{"formula": "GaAs (F-43m) with Ca replacing 3.12% of the Ga atoms (6.9×10²⁰ cm⁻³)", "case": "neutral dopants on a regular lattice, r2SCAN cell of the dopant-free crystal", "xc": "r²SCAN", "remark": "the same calculation in HSE06 missed its lab check", "change from spin-orbit coupling in the optical effective mass (undoped host with as many holes in rigid bands) [%]": 23}
{"formula": "sapphire (Al2O3)", "case": "Y_Al-Mg_Al complex, most stable configuration of each charge state", "xc": "HSE", "remark": "its two charges lie on unlike sites or axes; not checked against measurements", "transition level above valence band (0/-1) [eV]": 1.10, "pressure coefficient of the transition level's height above the valence band (0/-1) [meV/GPa]": 8, "pressure coefficient of the transition level's depth below the conduction band (0/-1) [meV/GPa]": 44}
{"formula": "gaseous Si(NH2)(OMe)2", "case": "name: amidodimethoxosilicon", "xc": "G0W0@ωB97X-D3(BJ)//ωB97X-D3(BJ)", "remark": "not checked against measurements", "binding energy of occupied level 19 (counted from the highest, with levels of like energy grouped) [eV]": 30.9, "binding energy of occupied level 20 (counted from the highest, with levels of like energy grouped) [eV]": 31.4}
{"formula": "fluorinated monoclinic ZrO2(001) with a bridging-F coverage of 7.5 nm⁻²", "case": "recoil ejection of ZrF2 from the surface, whole-group outward normal kick of ZrF2 (shared ligands counted), surface bonds 4 Zr-O + 2 F-Zr, Zr depth 1.14 Å below the highest atom, 1.07 nm² cell at 0 K", "xc": "r2SCAN+rVV10 on r2SCAN geometries", "remark": "not checked against measurements", "frozen-atom removal energy (to take neutral ZrF2 far away with every atom frozen) [eV]": 17.35}